Calculated properties

monoclinic ordered Mg0.25Cd0.25Zn0.5S (Cm) / SevenNet-0 (machine-learned potential) / energy of formation -0.90 eV per atom
NbP (I41md), -0.75% biaxial strain in the (110) plane / PBEsol / strain normal to the (110) plane 0.347 %